DFT results

- gallium zinc oxide (amorphous, 1 Ga per 1 Zn), O atom (of a hydroxyl; neighbours Zn at 1.96 Å (which has 4 O), Zn at 2.04 Å (4 O), Zn at 2.12 Å (4 O); H at 0.979 Å; 0.98 Å from the defect) at interstitial H (charge +1; as a hydroxyl; nearest metals Zn at 2.4 Å, Zn at 2.4 Å, Zn at 2.6 Å, Ga at 2.7 Å and Zn at 2.7 Å): r²SCAN (remark: such values missed their lab check; a learned potential made the glass; includes a lasting rearrangement of the glass) ¹⁷O C_Q -5.30 MHz, quadrupolar asymmetry 0.88